formula	system	theory	remark	result
amorphous La2Si2O7 network	reaction Si-O + NH3 → Si-NH2 + H-O of one molecule with one Si-O bond, attack on Si with 4 O ligands, at one bond of length 1.62 Å selected for a low TS, leaving O attached to 1 Si and 2 La at 85° and 125° relative to the bond	r2SCAN+rVV10	this method missed its lab check on reaction energies; a learned potential made the glass; other bonds change too; the search is unsure in glasses with a metal	reaction energy (from the free gas and the empty glass, negative if favourable) -0.15 eV
five-coordinate site of α-AlF3(01-12)	ligand transfer F* + SiCl3(CH3) → Cl* + SiFCl2(CH3), which hands Cl to a top Al atom (originally bonded to 5 F), surface area of 1.92 nm² per cell	RPBE//r2SCAN+rVV10	not checked against measurements; the ligand ends on another atom	reaction energy (from the most strongly bound state found to the separated products) 0.27 eV
β-phase Si3N4 (0001) surface functionalized with NH2 at 6.0 groups/nm² and NH at 6.0 groups/nm²	etch step (*N)GeF3 + HF(g) → *NH + GeF4(g) (HF breaking the last Ge-N back bond; once the site has reacted with 2 HF; Ge in place of the reacting Si atom; the site also has a dative bond to *NH; the site also has a dative bond to *NH2), simulation cell of 1.50 nm²	HSE06-D3(BJ)//r2SCAN+rVV10	not checked against measurements; other bonds change too; the reference surface relaxed to a lower form	reaction energy (from the separated reactants to the separated products) 0.63 eV
fluorinated monoclinic ZrO2(-111) surface at a F coverage of 18.0 nm⁻²	ligand transfer F* + AlCl(CH3)2 → CH3* + AlFCl(CH3), which hands CH3 to a top Zr atom (originally bonded to 5 F and 3 O; already with 2 CH3 in place of as many F), surface area of 1.33 nm² per cell	HSE06-D3(BJ)//r2SCAN+rVV10	not checked against measurements; a surface atom is also pulled from its site; the starting surface has a lower form; the surface is metastable, as it has a lower form	reaction energy (from the separated reactants to the separated products) 1.17 eV; reaction energy (from the separated reactants to the adsorbed products, before desorption) -1.10 eV; desorption energy of the gaseous product 2.27 eV
decomposition of surface-bound IrO2 to surface-bound IrO and oxygen adatom on Ir(100)	-	rev-vdW-DF2	this method puts whole depositions too far uphill	reaction energy (each species adsorbed separately) -0.74 eV
reaction Si3H8* → SiH3SiH2* + SiH3* on Si-terminated tetragonal MoSi2(112) precovered with 3.6 (Cp) per nm²	in-plane cell area 1.65 nm²	RPBE//rev-vdW-DF2	not checked against measurements; the layer rearranges into a higher form than its reference, and a lower one may exist; the search may have missed a lower arrangement of the layer	reaction energy (each species adsorbed separately) 1.20 eV
MoO2Br2(a) → MoOBr2(a) + O(a) on the Si-terminated (110) face of Mo5Si3	-	rev-vdW-DF2	this method puts whole depositions too far uphill	reaction energy (each species adsorbed separately) -1.03 eV
reaction Cu(hfac)* → Cu(CF3C(O)CC(CF3)O)* + H* on Al/Cu-terminated η2-CuAl(001) (axes b < c < a)	hfac: hexafluoroacetylacetonate	RPBE//rev-vdW-DF2	this method puts whole depositions too far uphill	reaction energy (each species adsorbed separately) 0.85 eV